- InAlO3 (R3c): SevenNet-0 (machine-learned potential) Hill-averaged shear modulus G_H 81.35 GPa, isotropic Young's modulus in the Voigt–Reuss–Hill (VRH) scheme 208.9 GPa, second-order elastic constant C11 325.5 GPa, second-order elastic constant C12 140.5 GPa, second-order elastic constant C13 86.80 GPa, second-order elastic constant C33 218.6 GPa